DFT results

We ran r2SCAN+rVV10 on a surface F atom (bonded to Al; 0.1 Å below the adsorbate-free surface's top heavy atom; one of 6 alike) beside intact adsorbed acetylacetone (enol) on AlN(0001) slab with three F adatoms per four first-layer Al atoms (at a coverage of 1.00/nm²) (remark: the slab has an unscreened polarization field; a bond of the surface opens) and found that its F–Al bond length is 1.66 Å.